Computed values

one-layer-thick 2D WS₂, recoil ejection of S from the surface, kick 25° from the outward normal at a random open azimuth to the S atom, which has 3 S-W bonds to the surface and is outermost, 1.39 nm² cell at 0 K, one trajectory after a recoil of 6.614 eV
functional: r2SCAN molecular dynamics
rise of the S (at 234.42 fs): 3.51 Å